Simulation summary

r2SCAN predicts that the Cu_{Ga}-Liᵢ complex in GaAs (gallium arsenide) (charge -1) (remark: such values missed their lab check; one k-point can split like atoms by about 0.3 eV) has an As 3d core-electron binding energy shift ΔCEBE referenced to defect-free bulk (initial-state model, mean of 3 atoms at a distance of 2.3 Å from the defect centre) of -0.55 eV, an initial-state As 3d core-level binding energy shift relative to the pristine crystal for an atom 3.5 Å from the defect center of -0.72 eV and an As 3d core-electron binding energy shift ΔCEBE referenced to defect-free bulk (initial-state model, mean of 3 atoms at a distance of 3.8 Å from the defect centre) of -0.13 eV.